Computed values

formula	case	functional	remark	ΔEB(In 1s, initial state) with respect to the pristine-film In average [eV]	defect-induced initial-state shift in the In 1s binding energy of the same atom [eV]
amorphous In-Zn mixed oxide with a molar In-to-Zn ratio of 5:1	In atom (bonded to 6 O; 3.55 Å from the defect) at interstitial H (charge -1; as H on metal; nearest metals In at 1.9 Å, In at 1.9 Å, In at 3.1 Å, In at 3.3 Å and Zn at 3.4 Å)	DFT (r2SCAN)	not checked against measurements; a learned potential made the glass; usually not the lowest form at this charge; without the cell's charged background, about 0.2 eV higher per unit of positive charge; with the core hole its sign may differ	-0.29	-0.03
am-In₂O₃	In atom (neighbours O at 2.05, 2.07 and 2.10 Å; H at 1.75 Å; nearest metal In at 3.40 Å; 1.75 Å from the defect) at interstitial H (charge -1; as H on metal; nearest metals In at 1.7 Å, In at 2.2 Å, In at 2.6 Å, In at 2.8 Å and In at 2.9 Å)	DFT (r2SCAN)	not checked against measurements; a learned potential made the glass; usually not the lowest form at this charge; without the cell's charged background, about 0.2 eV higher per unit of positive charge; with the core hole its sign may differ	0.28	-0.06